PBEsol gives NbTaC2 [C2/m, monoclinic] (uniaxial strain ε = +1.6% along [001]) a V/N of 11 A^3/atom.

LDA gives MoZrLiNaO6 [R3, rhombohedral] (in the unit cell of NaLiTiMoO6) a calculated band gap Eg of 2.4 eV.